Computed values

Q: What does PET-OMAD-S (machine-learned potential) give for ordered Hg0.5Zn0.5Te (P-4m2)?
A: The bulk elastic modulus is 45 GPa.

Task: estimate the DFT (PBE) result for barium copper selenide (BaCu2Se2) (I4/mmm).
Answer: m_e* 0.21 m₀

Task: estimate the WC result for zirconium tungsten silicide (ZrWSi) (P3m1).
Answer: D(E) averaged from about 0.2 eV below to about 0.2 eV above E_F 0.545 states/eV per atom and avg. Fermi velocity v_F 4.067 10⁵ m/s

Q: What does DFT-LDA give for NbFe2Al intermetallic (Fm-3m) (at the lattice parameters of NbRu2Al)?
A: The total magnetic moment per atom is 0.0 Bohr magnetons per atom.